- ordered Mg0.4Cd0.6Se0.4Te0.6(100) in I-4m2, tetragonal, film 4.5 angstroms in thickness: HSE06 hybrid DFT calculated E_gap 2.70 eV